Computed values

the gas-phase ion-pair formation e⁻ + Ru(allyl)(CO) → Ru(CO)⁺ + allyl⁻ + e⁻; B2GP-PLYP-D3(BJ)//ωB97X-D3(BJ) (remark: not checked against measurements); thermochemical threshold energy at 0 K 10.23 eV
amorphous InGaZnO4, O atom (bonded to 2 In and 1 Ga; 3.71 Å from the defect) at an O vacancy holding two H (charge +2; as one H on metal and a hydroxyl; the missing O was bonded to 2 In, 1 Ga and 1 Zn; nearest metals In at 2.0 Å, Zn at 2.1 Å, Ga at 2.3 Å, In at 2.8 Å and Zn at 3.2 Å); HSE06 on r2SCAN geometries (remark: such values missed their lab check; a learned potential made the glass); quadrupole coupling C_Q of ¹⁷O 5.80 MHz
SnHf (#198), r2SCAN structure; HSE06 + Boltzmann transport with a constant mean free path (remark: the same calculation in r2SCAN missed its lab check; the lattice has imaginary phonons at 295 K in one or more functionals); ordinary weak-field Hall coefficient at 295 K (negative if electron-like) 2.07 ×10⁻¹⁰ m³/C
CH₄/Rh(211); detailed balance with unit sticking on rev-vdW-DF2 (remark: this method missed its lab check on binding energies); log10 of the desorption rate constant in s⁻¹ (200 °C) 11.2; log10 of the desorption rate constant in s⁻¹ (300 °C) 11.5; log10 of the desorption rate constant in s⁻¹ (400 °C) 11.7
HfF4(100) with one added HfF4 unit, reaction Hf(NH3)* + NH3(g) → Hf(NH3)2* at the added Hf atom (originally bonded to 6 F), 1.52 nm² cell; rev-vdW-DF2//r2SCAN+rVV10 (remark: not checked against measurements); reaction energy of the ligand's uptake -1.45 eV
nickel–hafnium neutral-atom pair in isolation, lowest electronic state found, head-on collision, by centre-of-mass energy; scalar-relativistic Hartree-Fock (remark: not checked against measurements); distance of closest approach (at 300 eV) 0.846 Å; distance of closest approach (at 1000 eV) 0.641 Å; distance of closest approach (at 3000 eV) 0.467 Å
technetium–cesium neutral-atom pair in isolation, lowest electronic state found, classical scattering by the repulsive part of the potential, Tc striking Cs at rest, by laboratory energy; scalar-relativistic r2SCAN (remark: not checked against measurements); nuclear stopping cross section (at 174 eV) 468 eV Å²; nuclear stopping cross section (at 521 eV) 904 eV Å²; nuclear stopping cross section (at 1737 eV) 1670 eV Å²; nuclear stopping cross section (at 5210 eV) 2710 eV Å²
PtAl (P213), free-standing 0.48 nm diameter [100] nanowire, 6 atoms per repeat, as Al3Pt3; PBEsol on rescaled r2SCAN geometries (remark: this method missed its lab check on elements' work functions; partly reconstructed from the ideal cut); work function 4.53 eV
interstitial O in amorphous In-Zn oxide (In:Zn = 1:2), at a site where it rests at charge 0 as a peroxide ion, with O bonded to In at 2.18 Å, In at 2.23 Å, In at 2.32 Å, and O bonded to Zn at 2.02 Å, Zn at 2.05 Å, Zn at 2.27 Å; HISS (remark: a learned potential made the glass; not checked against measurements, and a related check on crystals missed; a single hole may be bound too weakly; one site in one model; includes a lasting rearrangement of the glass; a lower form of another sort isn't counted); transition level below conduction band (0/-1) 0.25 eV; transition level below conduction band (-1/-2) 1.70 eV; transition level above valence band (0/-1) 2.59 eV; transition level above valence band (-1/-2) 1.14 eV
an adlayer of atomic I on Cu(111), 0.9 nm² cell; r2SCAN+rVV10//rev-vdW-DF2; mean formation energy per adsorbate (1.1 per nm², against I2(g)) -2.08 eV; mean formation energy per adsorbate (2.2 per nm², against I2(g)) -2.09 eV; mean formation energy per adsorbate (3.3 per nm², against I2(g)) -2.09 eV; mean formation energy per adsorbate (4.4 per nm², against I2(g)) -2.09 eV; mean formation energy per adsorbate (5.5 per nm², against I2(g)) -1.96 eV; mean formation energy per adsorbate (6.7 per nm², against I2(g)) -1.79 eV
cubic rocksalt (B1) GaN with zinc and silicon substituting 12.5% and 12.5% of the cations, respectively, stress-free, one quasi-random Ga36Zn6Si6N48 cell; r2SCAN+rVV10; effective coordination number of N 5.6; mean bond length of N 2.071 Å
adsorbate-free TiN(100) versus a-Si₃N₄ with coverages of 4.3 NH₂ nm⁻² and 4.3 NH nm⁻², initial uptake of bis(ethylcyclopentadienyl)ruthenium after the inhibitor 1,2,4-triazole (100 Pa; a full layer wherever it stays), precursor at 10 Pa; transition-state theory on optB88-vdW//r2SCAN+rVV10 (no better than guessing on published processes) (remark: r2SCAN+rVV10 missed its lab check on sticking probabilities; first steps on ideal surfaces, not a film's selectivity; one patch of a glass that a learned potential made; the slab has a lower form; this approach missed its lab check on selectivity; uptake on Si3N4 is rough; uptake on TiN(100) may be too low); log10 of the uptake rate on TiN(100) over that on Si3N4 (150 °C) -14.5; log10 of the uptake rate on TiN(100) over that on Si3N4 (250 °C) -11.6; log10 of the uptake rate on TiN(100) over that on Si3N4 (350 °C) -3.4